Simulation summary

We ran r2SCAN on B substituting for Si at the coincidence interface of tetragonal MoSi2(110) with β-Si3N4(0001) (one solute atom per 0.53 nm², matched at 3:1 surface cells, rotated by 29.9°, Si3N4 strained by 3.1% and 2.8%) (remark: this method missed its lab check; an idealized interface, with no sites tried inside the Si3N4; may not be fully relaxed; the fracture surfaces are metastable; includes a transfer of charge that parted faces wouldn't have) and found that its Rice-Wang change in cleavage work per impurity atom (negative when embrittling), impurity left on the Si3N4 side of the cleaved interface is 1.34 eV and its change in interfacial work of separation ΔW_sep per area, solute on the Si3N4 side after fracture is 0.40 J/m2.
We ran CCSD(T)//ωB97X-D3(BJ) on the gas-phase dissociative electron attachment e⁻ + ScH(vinyl)2 → Sc(vinyl)2⁻ (rearranged) + H (remark: not checked against measurements; spin-contaminated) and found that its 0 K thermochemical limit for the reaction is 2.65 eV.
We ran HSE06 on r²SCAN geometries on an In atom (with a share of the trapped electrons; neighbours O at 2.13, 2.31, 2.35 and 2.35 Å; nearest metal Zn at 2.99 Å; 1.78 Å from the defect) at an O vacancy (charge 0; the missing O was bonded to 3 In and 1 Zn; nearest metals In at 1.8 Å, Zn at 1.8 Å, In at 2.5 Å, In at 3.1 Å and Zn at 3.6 Å) in amorphous mixed oxide of indium, gallium and zinc in the atomic proportions 4:2:3 (remark: such values missed their lab check, which had only other elements; a learned potential made the glass; the sign means little, as η is near 1) and found that its ¹¹⁵In NMR quadrupolar coupling parameter C_Q is -286 MHz and its electric field gradient asymmetry parameter is 0.90.
When Ti diffusion via vacancies in NiAl in #221 (Ni sublattice, paired with V_Ni, rich limits at the elemental references or the onset of spontaneous vacancy formation, other compounds not considered) is calculated with PBEsol on r²SCAN geometries (remark: the same calculation in r2SCAN missed its lab check; an upper bound; diffusion in real samples may be far faster), the activation energy of diffusion with equilibrium vacancies, Ni-rich is 3.65 eV and the activation energy of diffusion with equilibrium vacancies, Al-rich is 2.54 eV.
We ran transition-state theory on rev-vdW-DF2//r²SCAN+rVV10 on the ligand transfer F* + AlCl3 → Cl* + AlFCl2, which hands Cl to a top Al atom (originally bonded to 3 O and 3 F) on fluorinated α-Al2O3(0001) with 15.3 F/nm² (1.37 nm² supercell) (remark: r2SCAN+rVV10 missed its lab check on barriers; a surface atom is also pulled from its site; the products lie above the transition state) and found that its log10 of the rate per vacant site in s⁻¹ for barrier crossing from the gas phase, 1 Torr and 150 °C is -13.3, its log10 of the rate per vacant site in s⁻¹ for barrier crossing from the gas phase, 1 Torr and 250 °C is -10.5, its log10 of the rate per vacant site in s⁻¹ for barrier crossing from the gas phase, 1 Torr and 350 °C is -8.5, its log10 of the rate coefficient in s⁻¹ for crossing the activation barrier from the adsorbed state, 150 °C is -5.0, its log10 of the rate coefficient in s⁻¹ for crossing the activation barrier from the adsorbed state, 250 °C is -1.7 and its log10 of the rate coefficient in s⁻¹ for crossing the activation barrier from the adsorbed state, 350 °C is 0.6.
When the gas-phase reaction GeF4(SMe2) → GeF4 + Me2S is calculated with a collision-limit estimate on PBE0-D3(BJ) (remark: not checked against measurements), the upper-limit estimate of log10(k_∞ / s⁻¹) at T = 200 °C is 12.4.
When the reaction Hf(N(CH3)2)2N* + H* → Hf(N(CH3)2)N* + HN(CH3)2* on Hf/N-terminated HfN(100) is calculated with RPBE//rev-vdW-DF2 (remark: the program warned about an electronic state; the saddle is only one stage's, and another may be higher; a much lower path may exist; DFT didn't follow the whole path), the E_a relative to separately adsorbed reactants is 2.56 eV.
We ran r²SCAN+rVV10 on the α-PbO2-type polymorph of TiO2 with 1 Ba-for-Ti and 2 F-for-O substitutions in 8 f.u. (most stable arrangement identified, cell fully relaxed at 0 GPa) (remark: this method missed its lab check; the rutile cell is partly reconstructed; the α-PbO2-type cell is partly reconstructed; these methods wrongly put other TiO2 phases below rutile; the α-PbO2-type cell's phonons weren't tested) and found that its energy relative to rutile is -59.9 meV per formula unit.